First-principles data

| formula | space group | theory | ΔE_f [eV per atom] | expt. |
|---|---|---|---|---|
| alpha-SnO | P4/nmm | optB86b-vdW | -1.41 | formation enthalpy -1.455 eV/atom (298 K) |